Computed values

One impact of a neutral 14 eV Ar atom on (0001)-oriented graphite (incident at 45° from the normal, on a line that passes 1.90 Å from C at the top and 0.92 Å from C at the top, slab at 0 K, depths below the host's highest atom, negative above it) was studied in r2SCAN molecular dynamics (remark: one trajectory, not a mean), where its depth of the projectile (at 58.6 fs) equals -1.80 Å, its depth of the projectile (at 70.8 fs) equals -2.09 Å, its depth of the projectile (at 82.8 fs) equals -2.42 Å, its depth of the projectile (at 94.8 fs) equals -2.76 Å and its depth of the projectile (at 106.8 fs) equals -3.11 Å.
Within r2SCAN, a Ga atom (bonded to 5 O; 3.75 Å from the defect) at an O vacancy holding one H (charge +1; as H on metal; the missing O was bonded to 2 In and 2 Ga; nearest metals In at 2.2 Å, Ga at 2.4 Å, Ga at 2.4 Å, In at 2.8 Å and Ga at 3.4 Å) in In-Ga-O in the amorphous phase (In:Ga at. ratio 1:1) (remark: not checked against measurements; a learned potential made the glass; without the cell's charged background, about 0.2 eV higher per unit of positive charge; with the core hole its sign may differ) is found to have an initial-state Ga 1s binding-energy shift (relative to its element's mean in the defect-free film) of -0.08 eV and an initial-state Ga 1s binding-energy shift (relative to the same atom without the defect) of 0.02 eV.
Within r2SCAN, a Zn atom (bonded to 4 O at 1.92 to 2.05 Å) in amorphous In-Ga-Zn-O (In:Ga:Zn = 3:1:2) (defect-free, quenched sample 3) (remark: such values missed their lab check; a learned potential made the glass) is found to have a quadrupole coupling C_Q of ⁶⁷Zn of 10.8 MHz and a field-gradient asymmetry η of 0.57.
*AlI2 + *NiCl2 → *AlClI2 + *NiCl on the mixed Al/Ni-terminated NiAl(110) surface was studied in r2SCAN+rVV10//rev-vdW-DF2 (remark: the same calculation in rev-vdW-DF2 missed its lab check; further bonds break past the saddle), where its activation barrier from the separately adsorbed reactants equals 0.49 eV.
Sn_{Hf} in m-hafnium oxide (charge -2, no free-carrier scattering, averaged over directions) was studied in HSE06 (partly with r2SCAN force constants) + T-matrix and Boltzmann transport (remark: the same calculation in r2SCAN missed its lab check on dopants that give free carriers; the defect's scattering is probably a little low; the host's anharmonic force constants fit less well than usual), where its lattice thermal conductivity at 300 K (1e17 defects/cm³) equals 13.1 W/(m K), its lattice thermal conductivity at 300 K (1e18 defects/cm³) equals 13.0 W/(m K), its lattice thermal conductivity at 300 K (1e19 defects/cm³) equals 12.8 W/(m K), its lattice thermal conductivity at 300 K (1e20 defects/cm³) equals 10.8 W/(m K) and its lattice thermal conductivity at 300 K (1e21 defects/cm³) equals 5.80 W/(m K).
Within ωB97M-V//ωB97X-D3(BJ), the fragmentation of gaseous GaH2(AsH3)⁺ to GaH(AsH3)⁺ and a neutral H atom (remark: not checked against measurements) is found to have a dissociation energy at 0 K of 3.29 eV.
Within r2SCAN, the N_{Si}–Sn_{Si} center in silicon-I (charge 0, C3v symmetry, local vibrational mode: the only one, 2-fold degenerate) is found to have a harmonic wavenumber of 610 cm-1, a harmonic wavenumber (64-site cell, one k-point) of 587 cm-1 and a harmonic wavenumber (¹⁵N in place of ¹⁴N at the defect's N) of 594 cm-1.
the gas-phase reaction Sc(Me-amd)Cp2 → ScHCp2 + CH3NC(CH3)NCH2 (Me-amd: N,N'-dimethylacetamidinate) was studied in RPBE//PBE0-D3(BJ) (remark: not checked against measurements), where its reaction enthalpy at 298 K equals 252.2 kJ/mol.
Bi adatom on free-standing monolayer black phosphorus was studied in r2SCAN+rVV10 (remark: not checked against measurements), where its formation energy when neutral (from solid Bi) equals 1.92 eV.
decomposition of surface-bound SiH2N(CH3)2 to SiHN(CH3)2* and H* on Ru/Si-terminated CsCl-type RuSi (110) was studied in r2SCAN+rVV10//rev-vdW-DF2 (remark: not checked against measurements), where its reaction energy (each species adsorbed separately) equals 0.23 eV.
Ru on W's site at the coherent twin boundary on (112) in W (Im-3m) was studied in PBEsol on r2SCAN geometries (remark: not checked against measurements), where its segregation energy (on the site nearest the fault plane, negative if bound) equals -0.457 eV and its segregation energy (on the lowest site near the fault, negative if bound) equals -0.576 eV.
The reaction [C2H3O2]* + MoCl5 → Cl* + [C2H3O2]MoCl4* at a full inhibitor layer of acetic acid (bound by AcOH + OH* → C2H3O2* + H2O; 5.6 per nm²), less one molecule per cell, on Cu2O(100) with 5.6×10¹⁴ cm⁻² bridging OH (copper native oxide model) (1.43 nm² cell, gas at 10 Pa) was studied in transition-state theory on HSE06-D3(BJ)//r2SCAN+rVV10 (remark: not checked against measurements; from a constrained structure, not a true saddle; the constraint may raise the top; with estimated vibrations), where its log10 of the rate constant of the reaction from the adsorbed state in s⁻¹ (400 °C) equals 8.4.
Within DD-PBE0 on HSE06 geometries, the F_{i}–F_{i} center in bixbyite indium oxide (Ia-3) (charge -1, spin 1/2, about C1 symmetry, nucleus: O with 4 In at 2.13 to 2.20 Å, 2.67 Å from the atom with the most spin) is found to have an isotropic ¹⁷O hyperfine coupling a of -7.34 MHz, an axial ¹⁷O hyperfine coupling b (A∥ = a + 2b) of -8.88 MHz, a quadrupole coupling eQVzz/h of ¹⁷O of 1.27 MHz and a net spin on the atom (in its Voronoi cell) of 0.048 electrons.
Within r2SCAN, an In atom (bonded to 5 O; to 4 O without the defect; 3.12 Å from the defect) at interstitial H (charge +1; as a hydroxyl; nearest metals In at 2.8 Å, Ga at 2.9 Å, In at 2.9 Å, In at 3.1 Å and In at 3.1 Å) in In-Ga-O in the amorphous phase (In:Ga at. ratio 3:1) (remark: not checked against measurements; a learned potential made the glass; includes a lasting rearrangement of the glass; without the cell's charged background, about 0.2 eV higher per unit of positive charge; with the core hole its sign may differ) is found to have an initial-state In 1s binding-energy shift (relative to its element's mean in the defect-free film) of 0.56 eV and an initial-state In 1s binding-energy shift (relative to the same atom without the defect) of 0.02 eV.
Within PBEsol, the perovskite compound SrTiO3 ((110) film at +3% biaxial strain, space group Cc, pseudocubic axes a ≤ b) (remark: not checked against measurements) is found to have a lattice constant a of 3.921 Å, a lattice constant b of 3.921 Å, a lattice constant c of 4.010 Å, a volume per formula unit of 61.57 Å³, a mean bond angle at the anions that join octahedra of 168.2 degrees and a largest deviation of a cell angle from 90° of 2.6 degrees.
A free-standing 0.23 nm thick (111) film of Al (Fm-3m) (1 atomic layer, 300 K, current along [1-21]) was studied in PBEsol on rescaled r2SCAN geometries (remark: not checked against measurements), where its ballistic conductance per width (Fermi level shifted by -0.2 eV) equals 6.23 G₀/nm, its ballistic conductance per width (Fermi level shifted by -0.1 eV) equals 6.49 G₀/nm, its ballistic conductance per width (Fermi level shifted by +0.1 eV) equals 6.57 G₀/nm and its ballistic conductance per width (Fermi level shifted by +0.2 eV) equals 6.52 G₀/nm.
Within r2SCAN, an O atom (bonded to 3 Ga at 1.84 to 1.89 Å) in amorphous In-Ga-Zn-O (In:Ga:Zn = 2:2:1) (defect-free, quenched sample 6) (remark: such values missed their lab check; a learned potential made the glass) is found to have a quadrupole coupling C_Q of ¹⁷O of 4.67 MHz and a field-gradient asymmetry η of 0.18.
Mg_{Ti} in C54 titanium disilicide was studied in RPBE (remark: not checked against measurements), where its lowest principal value of the elastic dipole (positive if it expands the crystal) equals 2.6 eV, its middle principal value of the elastic dipole (positive if it expands the crystal) equals 4.7 eV and its highest principal value of the elastic dipole (positive if it expands the crystal) equals 8.6 eV.
Within scalar-relativistic Hartree-Fock, an isolated pair of neutral Be and Na atoms (lowest electronic state found, relative to the separate atoms) (remark: not checked against measurements) is found to have an interaction energy (2 Å apart) of 1.555 eV, an interaction energy (2.2 Å apart) of 0.800 eV, an interaction energy (2.4 Å apart) of 0.359 eV and an interaction energy (2.6 Å apart) of 0.119 eV.
Within RPBE//rev-vdW-DF2, Al(CH3CH(CH2)CH3)3Br* + TiBr3* → Al(CH3CH(CH2)CH3)2Br* + Ti(CH3CH(CH2)CH3)Br3* on the Al-terminated Al3Ti(110) surface (remark: this method puts whole depositions too far uphill; the program warned about an electronic state) is found to have a reaction energy (each species adsorbed separately) of 0.02 eV.
Within rev-vdW-DF2//r2SCAN+rVV10, the reaction Ni(CH3)* + F* → Ni vacancy + NiF(CH3)(g) at a top Ni atom (originally bonded to 5 F) on NiF2 surface with (110) orientation (1.20 nm² cell) (remark: not checked against measurements) is found to have a desorption energy of the etch product of 3.54 eV.
Within PBEsol + a wind-force scattering model, the hop of a host Zr atom into an adjacent Zr vacancy in dizirconium silicide (I4/mcm) (3.38 Å jump with fractional vector -0.32, 0, -0.5) (remark: the same calculation in r2SCAN missed its lab check; not relaxed in its magnetic state; the calculated sign isn't robust; its sign is often wrong in transition metals) is found to have an electron-wind coefficient K, the wind's effective charge times the resistivity (negative if pushed along the electron flow) (current along the jump) of 128 μΩ cm.
Within HSE06-D3(BJ)//r2SCAN+rVV10, the reaction Sn(CH3)4* → Sn vacancy + Sn(CH3)4(g) at a top Sn atom (originally bonded to 5 O and 1 F) on SnO2(110) (rutile, fluorinated, F coverage 9.3 nm⁻²) (1.29 nm² cell) (remark: not checked against measurements; a state may be metastable; sensitive to the slab's thickness; the last uptake includes an O atom's return to its site) is found to have a desorption energy of the etch product of 0.94 eV.
Within r2SCAN, an H on metal at interstitial H (charge -1) in amorphous In-Ga-Zn-O (In:Ga:Zn = 4:1:1) (remark: such values missed their lab check, which had only other elements; a learned potential made the glass; some sites aren't minima in HSE06; some sites include a lasting rearrangement of the glass; most sites probably have a lower form) is found to have a size of the quadrupole coupling C_Q of ²H (mean over 16 sites) of 0.053 MHz, a size of the quadrupole coupling C_Q of ²H (lowest of 16 sites) of 0.028 MHz, a size of the quadrupole coupling C_Q of ²H (highest of 16 sites) of 0.077 MHz, a scatter (1σ) of the size of the quadrupole coupling C_Q of ²H (over 16 sites) of 0.015 MHz, a size of the quadrupole coupling C_Q of ²H (mean over the 5 sites where it's bonded to 2 In) of 0.056 MHz and a size of the quadrupole coupling C_Q of ²H (mean over the 3 sites where it's bonded to 2 In and 1 Zn) of 0.039 MHz.
Within transition-state theory on HSE06-D3(BJ)//r2SCAN+rVV10, the reaction N-H* + HfCl4 → N-HfCl3* + HCl at a full inhibitor layer of trichloro(propyl)silane (bound by Si(nPr)Cl3 + H* → SiC3H7Cl2* + HCl; 2.6 per nm²), less one molecule per cell, on amorphous Si3N4 with 4.3 NH2 and 4.3 NH per nm² (1.16 nm² cell, gas at 10 Pa) (remark: not checked against measurements; an unconfirmed saddle; its edge-sharing tetrahedra may be unusually reactive; one patch of a glass that a learned potential made; the slab has a lower form; with estimated vibrations) is found to have a log10 of the rate constant of the reaction from the adsorbed state in s⁻¹ (250 °C) of -1.3.
Within r2SCAN+rVV10, Sb5 cluster adsorbed on clean alpha-Al2O3(0001) (lowest form found, unreacted with the surface) (remark: this method missed its lab check; the flat form isn't level) is found to have a binding energy per atom against isolated adatoms (positive if bound) of 1.38 eV, an energy to detach one atom as an isolated adatom of 1.19 eV, a binding energy per atom against free atoms (positive if bound) of 2.48 eV and an energy to split into adsorbed clusters of 3 and 2 atoms of 1.00 eV.
Within HSE06 on r2SCAN geometries, an H atom (of a hydroxyl; nearest O at 0.979 and 2.02 Å; its O has In at 2.10 Å (which has 4 O), In at 2.26 Å (6 O)) at interstitial H (charge +1; as a hydroxyl; nearest metals Zn at 2.5 Å, Zn at 2.6 Å, In at 2.6 Å, In at 2.6 Å and In at 2.8 Å) in amorphous In-Ga-Zn-O (In:Ga:Zn = 5:1:6) (remark: such values missed their lab check, which had only other elements; a learned potential made the glass) is found to have a quadrupole coupling C_Q of ²H of 0.258 MHz and a field-gradient asymmetry η of 0.05.
oxygen-deficient antipolar Pbca Hf0.5Zr0.5O2 with cation fractions of 6.25% Y and 6.25% Sc compensated by vacancies at 3.12% of the oxygen positions (stress-free, one quasi-random Hf14Zr14Y2Sc2O62 cell) was studied in PBEsol (remark: not checked against measurements; the polar phase is strongly distorted), where its energy relative to the polar Pca21 phase equals 1.6 meV per formula unit.
Within r2SCAN, an H atom (of a hydroxyl; nearest O at 0.976 and 2.00 Å; its O has Zn at 2.08 Å (which has 4 O), In at 2.21 Å (6 O), In at 2.47 Å (6 O)) at an O vacancy holding two H (charge +2; as one H on metal and a hydroxyl; the missing O was bonded to 1 In, 1 Ga and 1 Zn; nearest metals Ga at 1.6 Å, Zn at 2.0 Å, Zn at 3.0 Å, In at 3.0 Å and In at 3.6 Å) in amorphous InGaZnO4 of low density (5.24 g/cm³) (remark: such values missed their lab check, which had only other elements; a learned potential made the glass) is found to have a quadrupole coupling C_Q of ²H of 0.267 MHz and a field-gradient asymmetry η of 0.05.
Within transition-state theory on rev-vdW-DF2//r2SCAN+rVV10, the reaction TiBr4 → TiBr3* + Br* on Ru(0001) (clean surface) (1.01 nm² cell, gas at 10 Pa) (remark: this method missed its lab check on sticking probabilities; a higher saddle may lie on the way; other bonds change too) is found to have a log10 of the reverse rate constant in s⁻¹ (250 °C) of 10.0.
The reaction O-H* + RuCpEt(CO)2 → O-RuEt(CO)2* + CpH (RuCpEt(CO)2 = dicarbonyl(cyclopentadienyl)(ethyl)ruthenium) on methylated a-SiO2 representing SiOCH, with surface densities of 2.8 nm⁻² for Si-CH3 and 1.4 nm⁻² for OH (1.45 nm² cell, gas at 10 Pa) was studied in transition-state theory on rev-vdW-DF2//r2SCAN+rVV10 (remark: this method missed its lab check on sticking probabilities; one patch of a glass that a learned potential made; the slab may have a lower form), where its Arrhenius activation energy of the reaction from the adsorbed state (250 °C) equals 1.17 eV, its log10 of the rate constant of the reaction from the adsorbed state in s⁻¹ (250 °C) equals 1.6, its log10 of the reverse rate constant in s⁻¹ (250 °C) equals 10.4 and its log10 of the reaction probability per collision (250 °C) equals -11.8.
Within r2SCAN+rVV10, the reaction Si-O + NH3 → Si-NH2 + H-O of one molecule with one Si-O bond in porous organosilicate glass (SiCOH) with two methyl groups to three Si (modelled as Si27C18O45H54) (at one 1.62 Å bond picked as typical, with the attacked Si bonded to 3 O and 1 C, and the leaving O to 2 Si at an angle of 152° to the bond) (remark: barely checked against measurements; the glass is a bond-switching model; probably about 0.2 eV too low, to judge by coupled cluster on molecules) is found to have a transition-state energy (relative to the free gas and the empty glass) of 1.54 eV and an activation barrier (from the molecule's lowest state beside the bond) of 1.92 eV.